Relaxed structures from a DFT study of these cases:
- cleavage on the (101) plane of CuAl2 (I4/mcm); C16 structure
- the (101) surface of CuAl2 (I4/mcm); C16 structure, cut between atomic planes 1.20 Å apart, with Al outermost on both sides

They can include metastable forms, forms that only their symmetry keeps from distorting, and reference structures, such as a clean host or a free molecule. Many lattices were held, and may come from another functional. Learned potentials proposed many of the starting structures, and made any amorphous part.

A slab (20 Al and 10 Cu atoms), relaxed in r2SCAN with the first 7 atoms held:
30
Lattice="4.8673 0 0 1.1867 4.7204 0 0 0 33.1" pbc="T T F"
Al 4.321 2.159 14.941
Cu 5.581 4.352 15.28
Al 1.961 0.319 15.62
Al 1.961 2.739 16.815
Cu 4.395 3.427 17.154
Al 4.468 0.899 17.493
Al 1.948 0.309 18.689
Al 3.49 4.254 7.949
Cu 1.105 3.854 8.668
Al 0.685 1.459 9.316
Cu 3.11 2.41 9.582
Al 4.453 4.659 10.386
Al 1.956 3.981 11.249
Cu 1.904 1.536 11.597
Al 4.346 2.165 11.879
Al 4.336 4.6 13.119
Cu 0.722 0.554 13.436
Al 1.976 2.748 13.79
Cu 3.2 2.517 19.002
Al 5.636 3.199 19.35
Al 4.462 0.907 20.498
Cu 2.015 1.582 20.849
Al 3.272 3.778 21.219
Al 5.638 3.185 22.379
Cu 0.822 0.666 22.731
Al 3.293 1.355 22.942
Al 3.229 3.761 24.229
Cu 5.61 4.437 24.592
Al 0.612 2.002 24.919
Al 3.007 1.384 25.656

A slab (20 Al and 10 Cu atoms), relaxed in r2SCAN with the first 9 atoms held:
30
Lattice="4.8673 0 0 1.1867 4.7204 0 0 0 30.9" pbc="T T F"
Al 4.321 2.159 13.406
Cu 5.581 4.352 13.746
Al 1.961 0.319 14.085
Al 1.961 2.739 15.28
Cu 4.395 3.427 15.62
Al 4.468 0.899 15.959
Al 1.948 0.309 17.154
Cu 3.208 2.501 17.493
Al 5.641 3.188 17.833
Al 3.492 4.257 6.416
Cu 1.108 3.849 7.133
Al 0.691 1.456 7.782
Cu 3.117 2.41 8.046
Al 4.458 4.661 8.851
Al 1.962 3.982 9.715
Cu 1.908 1.538 10.064
Al 4.35 2.167 10.344
Al 4.338 4.601 11.585
Cu 0.724 0.556 11.902
Al 1.979 2.749 12.256
Al 4.464 0.893 18.975
Cu 2.012 1.568 19.328
Al 3.27 3.767 19.696
Al 5.635 3.171 20.858
Cu 0.819 0.65 21.209
Al 3.29 1.339 21.42
Al 3.224 3.746 22.707
Cu 5.604 4.421 23.07
Al 0.61 1.986 23.398
Al 3.006 1.366 24.137

A slab (20 Al and 10 Cu atoms), relaxed in r2SCAN with the first 9 atoms held:
30
Lattice="4.8673 0 0 1.1867 4.7204 0 0 0 30.9" pbc="T T F"
Al 4.321 2.159 13.406
Cu 5.581 4.352 13.746
Al 1.961 0.319 14.085
Al 1.961 2.739 15.28
Cu 4.395 3.427 15.62
Al 4.468 0.899 15.959
Al 1.948 0.309 17.154
Cu 3.208 2.501 17.493
Al 5.641 3.188 17.833
Cu 4.334 3.501 6.449
Al 1.837 4.058 6.848
Al 0.652 1.79 7.854
Cu 3.104 2.434 8.206
Al 4.362 4.66 8.573
Al 1.834 3.998 9.748
Cu 1.897 1.498 10.063
Al 4.331 2.163 10.38
Al 4.337 4.584 11.548
Cu 0.715 0.548 11.899
Al 1.963 2.738 12.252
Al 4.466 0.894 18.978
Cu 2.013 1.567 19.334
Al 3.27 3.768 19.696
Al 5.632 3.173 20.863
Cu 0.819 0.651 21.217
Al 3.291 1.346 21.427
Al 3.223 3.749 22.719
Cu 5.601 4.424 23.078
Al 0.602 1.99 23.406
Al 3.001 1.37 24.146

A slab (20 Al and 10 Cu atoms), relaxed in r2SCAN with the first 9 atoms held:
30
Lattice="4.8673 0 0 1.1867 4.7204 0 0 0 30.9" pbc="T T F"
Al 4.321 2.159 13.406
Cu 5.581 4.352 13.746
Al 1.961 0.319 14.085
Al 1.961 2.739 15.28
Cu 4.395 3.427 15.62
Al 4.468 0.899 15.959
Al 1.948 0.309 17.154
Cu 3.208 2.501 17.493
Al 5.641 3.188 17.833
Cu 4.454 0.427 6.942
Al 1.949 0.081 6.974
Al 0.872 2.606 7.51
Cu 3.317 2.328 8.028
Al 4.649 4.543 9.037
Al 2.171 3.91 9.687
Cu 1.936 1.488 9.933
Al 4.384 2.178 10.397
Al 4.306 4.605 11.657
Cu 0.72 0.551 11.844
Al 1.985 2.731 12.219
Al 4.456 0.872 18.974
Cu 1.967 1.578 19.359
Al 3.257 3.783 19.667
Al 5.617 3.156 20.956
Cu 0.775 0.667 21.402
Al 3.268 1.184 21.375
Al 3.242 3.701 22.491
Cu 4.579 2.01 23.428
Al 5.64 4.299 23.582
Al 2.071 1.557 23.736

A slab (20 Al and 10 Cu atoms), relaxed in r2SCAN with the first 9 atoms held:
30
Lattice="4.8673 0 0 1.1867 4.7204 0 0 0 30.9" pbc="T T F"
Al 4.321 2.159 13.406
Cu 5.581 4.352 13.746
Al 1.961 0.319 14.085
Al 1.961 2.739 15.28
Cu 4.395 3.427 15.62
Al 4.468 0.899 15.959
Al 1.948 0.309 17.154
Cu 3.208 2.501 17.493
Al 5.641 3.188 17.833
Cu 4.422 0.441 6.924
Al 1.918 0.069 6.964
Al 0.857 2.619 7.498
Cu 3.299 2.339 8.03
Al 4.627 4.554 9.028
Al 2.149 3.924 9.687
Cu 1.922 1.5 9.934
Al 4.371 2.186 10.399
Al 4.303 4.613 11.652
Cu 0.717 0.558 11.847
Al 1.981 2.739 12.216
Al 4.461 0.893 18.985
Cu 2.01 1.569 19.336
Al 3.278 3.768 19.7
Al 5.64 3.173 20.87
Cu 0.822 0.653 21.223
Al 3.289 1.352 21.434
Al 3.219 3.752 22.722
Cu 5.598 4.429 23.082
Al 0.603 1.993 23.414
Al 3.002 1.38 24.152

A slab (20 Al and 10 Cu atoms), relaxed in r2SCAN with the first 6 atoms held:
30
Lattice="4.8673 0 0 1.1867 4.7204 0 0 0 30" pbc="T T F"
Al 1.961 2.739 13.746
Cu 4.395 3.427 14.085
Al 4.468 0.899 14.424
Al 1.948 0.309 15.62
Cu 3.208 2.501 15.959
Al 5.641 3.188 16.298
Al 0.74 2.269 6.386
Cu 3.193 2.46 6.645
Al 4.383 4.68 7.059
Al 1.902 4.027 8.192
Cu 1.914 1.502 8.535
Al 4.343 2.152 8.882
Al 4.328 4.592 10.044
Cu 0.714 0.544 10.395
Al 1.956 2.747 10.718
Al 4.31 2.161 11.878
Cu 5.573 4.354 12.241
Al 1.956 0.324 12.58
Al 4.459 0.884 17.462
Cu 2.029 1.574 17.805
Al 3.279 3.767 18.162
Al 5.635 3.18 19.324
Cu 0.833 0.662 19.65
Al 3.277 1.339 20.003
Al 3.264 3.781 21.163
Cu 5.692 4.421 21.507
Al 0.841 1.895 21.855
Al 3.226 1.242 22.996
Cu 4.416 3.459 23.4
Al 2.001 3.667 23.655
